Calculated properties

Fe₄O₈SnTi (No. 119); DFT-r2SCAN; calculated gap between filled and empty bands at the mesh's k-points, which can be wider than the band gap (0 if under 0.1 eV): 0.00 eV
F₇Fe₂NaSr (No. 74); DFT-r2SCAN; calculated gap between filled and empty bands at the mesh's k-points, which can be wider than the band gap (0 if under 0.1 eV): 1.07 eV